Calculated properties

Task: estimate the harmonic transition-state theory on optB88-vdW//rev-vdW-DF2 result for SiHCl<sub>3</sub>* dissociation into SiHCl<sub>2</sub>* and Cl* on the Si-terminated (112) surface of tetragonal WSi<sub>2</sub> with 12.9 preadsorbed O atoms per nm² (in-plane cell area 1.24 nm²) (remark: the same calculation in rev-vdW-DF2 missed its lab check on clean surfaces' barriers; the surface itself rearranges; may include a further rebuilding of the surface; the barrier may be too low, as DFT didn't follow the whole path).
Answer: log10 k<sub>f</sub>(200 °C) in s⁻¹ -1.3, log10 k<sub>f</sub>(300 °C) in s⁻¹ 1.1, log10 k<sub>f</sub>(400 °C) in s⁻¹ 2.8, common logarithm of the rate constant of the back reaction in s⁻¹ per site, at 300 °C and unit coverages -3.3 and log₁₀ of the reaction probability per gas-surface collision at 300 °C, without blocking by the layer -9.7

Task: estimate the harmonic transition-state theory on rev-vdW-DF2 result for the Ir(211) surface reaction Ir(cyclo[CCH<sub>2</sub>CH<sub>2</sub>CHCHCH<sub>2</sub>CH<sub>2</sub>CH])(EtCp)* → Ir(EtCp)* + cyclo[CCH<sub>2</sub>CH<sub>2</sub>CHCHCH<sub>2</sub>CH<sub>2</sub>CH]* (remark: this method missed its lab check on barriers; an adsorbate's ring lies on the surface, and has nearly left its metal; the saddle has no imaginary mode on a rigid slab).
Answer: log10 k<sub>f</sub>(200 °C) in s⁻¹ 10.6, log10 k<sub>f</sub>(300 °C) in s⁻¹ 11.0, log10 k<sub>f</sub>(400 °C) in s⁻¹ 11.3 and common logarithm of the rate constant of the back reaction in s⁻¹ per site, at 300 °C and unit coverages 6.9

Q: What does harmonic transition-state theory on r2SCAN+rVV10//rev-vdW-DF2 give for the reaction Ru(C2H5)Cp(CO)2* → Ru(C2H5)(CO)2* + (Cp)* on Ru(0001) precovered with 5.0 O per nm² (in-plane cell area 1.59 nm²) (remark: the same calculation in rev-vdW-DF2 missed its lab check on clean surfaces' barriers; the barrier may be too high, as the path starts above the reactants' lowest state; DFT didn't follow the whole path; may be too fast, as any rise to the separated fragments isn't counted)?
A: The log10 k<sub>f</sub>(200 °C) in s⁻¹ is 1.4, the log10 k<sub>f</sub>(300 °C) in s⁻¹ is 3.3, the log10 k<sub>f</sub>(400 °C) in s⁻¹ is 4.7 and the log₁₀ of the reaction probability per gas-surface collision at 300 °C, without blocking by the layer is 0.0.

Q: What does harmonic transition-state theory on r2SCAN+rVV10//rev-vdW-DF2 give for the reaction iPr-dad* + O* → CH3CH(CH3)NCHCHNC(CH3)CH3* + OH* on Ni(111) (iPr-dad: 1,4-diisopropyl-1,4-diazabutadiene) (remark: the same calculation in rev-vdW-DF2 missed its lab check on barriers)?
A: The log10 of the forward rate constant in s⁻¹ at 200 °C, per site at unit coverages is 4.1, the log10 of the forward rate constant in s⁻¹ at 300 °C, per site at unit coverages is 5.7, the log10 of the forward rate constant in s⁻¹ at 400 °C, per site at unit coverages is 6.9 and the common logarithm of the rate constant of the back reaction in s⁻¹ per site, at 300 °C and unit coverages is 3.8.